Formula & Case & Theory & Distance from the Cl atom to its nearest neighbour, As (charge +1) [Å] & Displacement of the Cl atom from the lattice site (charge +1) [Å] & Distance from the Cl atom to its nearest neighbour, As (charge 0) [Å] & Displacement of the Cl atom from the lattice site (charge 0) [Å] & Distance from the Cl atom to its nearest neighbour, As (charge -1) [Å] & Displacement of the Cl atom from the lattice site (charge -1) [Å] \\
\hline
monoclinic As₂Se₃ & chlorine dopant on a selenium site (ClSe), 4e position, CN = 2 (As), average neighbour distance 2.41 Å & DD-RSH-CAM & 2.22 & 0.17 & 2.22 & 0.37 & 2.21 & 0.40 \\